W(CO)6 adsorbed on bare Al(111), coverage 0.91 per nm², reacted: split into WC6O5 (on Al) and O (on Al), 1 C-O bond opened by vdW-DF2 (remark: the same calculation in r2SCAN+rVV10 missed its lab check; other products may be lower) -> E_ads for reactive adsorption from the gas phase (negative if exothermic) -3.02 eV
tantalum diboride (P6/mmm), vacancy-mediated palladium diffusion, on Ta's site, paired with a vacancy of Ta by PBEsol on r²SCAN geometries (remark: not checked against measurements) -> binding energy of the solute–vacancy pair (positive values mean binding) 0.08 eV
Ir(111), with a quarter layer of O in fcc hollows (2×2), surface Ir atom (bonded to 9 Ir, and to O of the adsorbate; 1.2 Å below the adsorbate-free surface's top heavy atom) beside intact adsorbed MoOCl4, coverage 0.98 per nm² by r²SCAN on r²SCAN+rVV10 geometries (remark: at best metastable, as a reacted form is lower) -> ground-state partial charge on Ir from Bader analysis 0.16 e, q_Bader(Ir) with the core hole (hole charge included) -0.01 e
aluminum nitride, gallium-nitrogen pair (Ga(Al)–N(i)), charge +3, atom: Al with 5 N at 1.84 to 2.30 Å and 3 Al at 2.59 to 2.60 Å, 2.3 Å from the defect by DFT (r2SCAN) -> ground-state q_Bader(Al) 2.41 e, Bader charge difference Δq of Al (defective minus pristine crystal) 0.00 e